Simulation summary

r2SCAN meta-GGA run on YZnSn2 (P4/nmm) finished: average self-force constant of Y = 99 N/m, average self-force constant of Zn = 57 N/m, average self-force constant of Sn = 86 N/m